Computed values

* low-cristobalite GaO4P, electron carriers: HSE06 + SOC absolute Seebeck coefficient S(T = 600 K) at doping level N = 1e+18 cm⁻³ -500 μV/K, absolute Seebeck coefficient S(T = 600 K) at doping level N = 1e+19 cm⁻³ -304 μV/K, absolute Seebeck coefficient S(T = 600 K) at doping level N = 1e+20 cm⁻³ -128 μV/K
* monoclinic C7H2Ag2O6 [C2/c], electron carriers: r2SCAN + SOC (remark: The electrons are so heavy that they may hop rather than move in bands, which the calculation assumes) absolute Seebeck coefficient S(T = 600 K) at doping level N = 1e+18 cm⁻³ -810 μV/K, absolute Seebeck coefficient S(T = 600 K) at doping level N = 1e+19 cm⁻³ -612 μV/K, absolute Seebeck coefficient S(T = 600 K) at doping level N = 1e+20 cm⁻³ -413 μV/K, absolute Seebeck coefficient S(T = 600 K) at doping level N = 1e+21 cm⁻³ -211 μV/K
* tetragonal As4BeSi2Zn [I-4], electron carriers: HSE06 + SOC absolute Seebeck coefficient S(T = 600 K) at doping level N = 1e+18 cm⁻³ -592 μV/K, absolute Seebeck coefficient S(T = 600 K) at doping level N = 1e+19 cm⁻³ -395 μV/K, absolute Seebeck coefficient S(T = 600 K) at doping level N = 1e+20 cm⁻³ -207 μV/K, absolute Seebeck coefficient S(T = 600 K) at doping level N = 1e+21 cm⁻³ -74 μV/K
* cubic O7P2Th [Pa-3], p-type conduction: HSE06 + SOC (remark: The holes are so heavy that they may hop rather than move in bands, which the calculation assumes) absolute Seebeck coefficient S(T = 600 K) at doping level N = 1e+18 cm⁻³ 823 μV/K, absolute Seebeck coefficient S(T = 600 K) at doping level N = 1e+19 cm⁻³ 625 μV/K, absolute Seebeck coefficient S(T = 600 K) at doping level N = 1e+20 cm⁻³ 426 μV/K, absolute Seebeck coefficient S(T = 600 K) at doping level N = 1e+21 cm⁻³ 226 μV/K
* trigonal As2S6Sn3 [P-3], p-type conduction: HSE06 + SOC absolute Seebeck coefficient S(T = 600 K) at doping level N = 1e+18 cm⁻³ 405 μV/K, absolute Seebeck coefficient S(T = 600 K) at doping level N = 1e+19 cm⁻³ 216 μV/K, absolute Seebeck coefficient S(T = 600 K) at doping level N = 1e+20 cm⁻³ 75 μV/K
* trigonal Ba3In2O9W [P-3m1], p-type conduction: r2SCAN + SOC absolute Seebeck coefficient S(T = 600 K) at doping level N = 1e+18 cm⁻³ 802 μV/K, absolute Seebeck coefficient S(T = 600 K) at doping level N = 1e+19 cm⁻³ 603 μV/K, absolute Seebeck coefficient S(T = 600 K) at doping level N = 1e+20 cm⁻³ 406 μV/K, absolute Seebeck coefficient S(T = 600 K) at doping level N = 1e+21 cm⁻³ 210 μV/K
* monoclinic As4CaIn2Sr2 [C2/m], p-type conduction: r2SCAN + SOC (remark: The undoped crystal's own electrons and holes change the coefficient by 10 μV/K or more up to 10¹⁸ per cm³ at 600 K and up to 10¹⁹ at 900 K, and the second set's often at heavier doping and lower temperature too. Those values, of which some even have their sign reversed, hang on the gap, and on giving electrons and holes the same relaxation time. r2SCAN usually makes a gap too narrow. HSE06 gives these bands a gap of 0.73 eV) absolute Seebeck coefficient S(T = 600 K) at doping level N = 1e+18 cm⁻³ 248 μV/K, absolute Seebeck coefficient S(T = 600 K) at doping level N = 1e+19 cm⁻³ 381 μV/K, absolute Seebeck coefficient S(T = 600 K) at doping level N = 1e+20 cm⁻³ 199 μV/K, absolute Seebeck coefficient S(T = 600 K) at doping level N = 1e+21 cm⁻³ 73 μV/K
* orthorhombic MoNNa3O3 [Pmn21], electron carriers: r2SCAN + SOC absolute Seebeck coefficient S(T = 600 K) at doping level N = 1e+18 cm⁻³ -783 μV/K, absolute Seebeck coefficient S(T = 600 K) at doping level N = 1e+19 cm⁻³ -585 μV/K, absolute Seebeck coefficient S(T = 600 K) at doping level N = 1e+20 cm⁻³ -388 μV/K, absolute Seebeck coefficient S(T = 600 K) at doping level N = 1e+21 cm⁻³ -197 μV/K
* SrAg2V4O12 [P4/nbm], holes: r2SCAN + SOC (remark: The holes are so heavy that they may hop rather than move in bands, which the calculation assumes) absolute Seebeck coefficient S(T = 600 K) at doping level N = 1e+18 cm⁻³ 783 μV/K, absolute Seebeck coefficient S(T = 600 K) at doping level N = 1e+19 cm⁻³ 585 μV/K, absolute Seebeck coefficient S(T = 600 K) at doping level N = 1e+20 cm⁻³ 387 μV/K, absolute Seebeck coefficient S(T = 600 K) at doping level N = 1e+21 cm⁻³ 187 μV/K
* monoclinic Ca2LiN3Si [P21/c], p-type conduction: r2SCAN + SOC absolute Seebeck coefficient S(T = 600 K) at doping level N = 1e+18 cm⁻³ 802 μV/K, absolute Seebeck coefficient S(T = 600 K) at doping level N = 1e+19 cm⁻³ 604 μV/K, absolute Seebeck coefficient S(T = 600 K) at doping level N = 1e+20 cm⁻³ 405 μV/K, absolute Seebeck coefficient S(T = 600 K) at doping level N = 1e+21 cm⁻³ 205 μV/K
* monoclinic As2HfO8Sr [C2/m], p-type conduction: HSE06 + SOC absolute Seebeck coefficient S(T = 600 K) at doping level N = 1e+18 cm⁻³ 799 μV/K, absolute Seebeck coefficient S(T = 600 K) at doping level N = 1e+19 cm⁻³ 601 μV/K, absolute Seebeck coefficient S(T = 600 K) at doping level N = 1e+20 cm⁻³ 402 μV/K, absolute Seebeck coefficient S(T = 600 K) at doping level N = 1e+21 cm⁻³ 202 μV/K
* tetragonal AgFSrTe [P4/nmm], electron carriers: HSE06 + SOC absolute Seebeck coefficient S(T = 600 K) at doping level N = 1e+18 cm⁻³ -408 μV/K, absolute Seebeck coefficient S(T = 600 K) at doping level N = 1e+19 cm⁻³ -218 μV/K, absolute Seebeck coefficient S(T = 600 K) at doping level N = 1e+20 cm⁻³ -74 μV/K
* HgCdS2 [P-4m2], electrons: HSE06 + SOC absolute Seebeck coefficient S(T = 600 K) at doping level N = 1e+18 cm⁻³ -315 μV/K, absolute Seebeck coefficient S(T = 600 K) at doping level N = 1e+19 cm⁻³ -141 μV/K, absolute Seebeck coefficient S(T = 600 K) at doping level N = 1e+20 cm⁻³ -45 μV/K
* orthorhombic Mg4STe3 [Pmm2], electron carriers: r2SCAN + SOC absolute Seebeck coefficient S(T = 600 K) at doping level N = 1e+18 cm⁻³ -424 μV/K, absolute Seebeck coefficient S(T = 600 K) at doping level N = 1e+19 cm⁻³ -233 μV/K, absolute Seebeck coefficient S(T = 600 K) at doping level N = 1e+20 cm⁻³ -86 μV/K
* monoclinic AlCaLiN2 [P21/c], p-type conduction: HSE06 + SOC absolute Seebeck coefficient S(T = 600 K) at doping level N = 1e+18 cm⁻³ 760 μV/K, absolute Seebeck coefficient S(T = 600 K) at doping level N = 1e+19 cm⁻³ 562 μV/K, absolute Seebeck coefficient S(T = 600 K) at doping level N = 1e+20 cm⁻³ 366 μV/K, absolute Seebeck coefficient S(T = 600 K) at doping level N = 1e+21 cm⁻³ 183 μV/K
* monoclinic FeP4Ru [P2/m], electron carriers: HSE06 + SOC absolute Seebeck coefficient S(T = 600 K) at doping level N = 1e+18 cm⁻³ -625 μV/K, absolute Seebeck coefficient S(T = 600 K) at doping level N = 1e+19 cm⁻³ -427 μV/K, absolute Seebeck coefficient S(T = 600 K) at doping level N = 1e+20 cm⁻³ -236 μV/K, absolute Seebeck coefficient S(T = 600 K) at doping level N = 1e+21 cm⁻³ -88 μV/K